First-principles data

[HSE06 + spin-orbit coupling] junction between CdS0.375Se0.625 and ZnTe, strained to GaSb (001): band offset CBM(second layer) − CBM(first layer) = 1.303 eV, band offset VBM(first layer) − VBM(second layer) = -0.885 eV, theoretical band gap Eg of the first layer = 1.541 eV, theoretical band gap Eg of the second layer = 1.959 eV